At the DFT-r2SCAN level, Ta₂V₂C₃ [P1̄, No. 2] shows a lattice constant a of 3.064 Å, a lattice constant b of 5.201 Å and a lattice constant c of 5.377 Å.
According to vdW-DF2, a sheet of Y2GeCl2 [R-3m] (1 layer) has a cleavage energy of 0.20 J/m².
At the WC level, CsCrTe₂ [C2/m, No. 12] shows a computed band gap of 0.47 eV.
According to mBEEF, LaLu₃O₄Bi₄S₈ [I4mm, No. 107] (remark: doubtful: it includes the strain energy of another functional's geometry) has an energy of mixing from LuOBiS2 and LaOBiS2 in the P4/nmm structure of 4.822 meV/atom.
According to SevenNet-0 (machine-learned potential), LaCoRhPt₃ [Imma, No. 74] (remark: not the ground state) has a transverse speed of sound in a polycrystal of 1.912 km/s and an elastic Debye temperature of 244.4 K.
At the DFT-r2SCAN level, a neutral Sb vacancy in GaAl3Sb4 [I-42m] (32-atom cell) shows a mean outward shift of the defect site's first shell of neighbours of -0.239 Å and a largest shift of a host atom of 0.921 Å.
At the PET-OMat-S (machine-learned potential) level, MgZn2WN4 [I-42m] shows a formation energy of -0.52 eV per atom.
At the DFT-HSE06 level, CsK₂At₃ [P3̄m1, No. 164] shows a lattice constant a of 5.324 Å, a lattice constant c of 13.12 Å, a density of 4.335 g/cm³, a mean distance to the nearest neighbour of 3.734 Å and a shortest distance between two atoms of 3.692 Å.